Calculated properties

Calculations on Ta(NtBu)(NMe2)3 adsorbed on α-cristobalite SiO2(101) with 4.9 single silanols per nm² (undissociated, 0.61 molecules/nm²) with r²SCAN+rVV10 (remark: at best metastable, as a reacted form is lower in r2SCAN+rVV10) yield a net Bader charge of the adsorbate of 0.11 e and an adsorption-induced vacuum level shift of -0.72 eV. With rev-vdW-DF2, we obtain for RhCl2 adsorbed on Rh(211) precovered with 3.7 Cl per nm² (1.07 nm² cell) a net Bader charge of the adsorbate of -0.43 e, a Δφ on adsorption of 0.02 eV and a harmonic ν_max of the adsorbate of 284 1/cm. Calculations on adsorbed RuO on Ru(0001) with preadsorbed N at 5.9 atoms/nm² (A = 1.02 nm²) with rev-vdW-DF2 yield a net Bader charge of the adsorbate of 0.56 e, a Δφ on adsorption of 0.12 eV and a harmonic ν_max of the adsorbate of 929 1/cm. Calculations on SiCl(CH3)2 adsorbed on Cu(111) with rev-vdW-DF2 yield a net Bader charge of the adsorbate of -0.05 e, an adsorption-induced work function change at a coverage of one adsorbate per 0.9 nm² of -0.41 eV and a harmonic ν_max of the adsorbate of 3023 1/cm.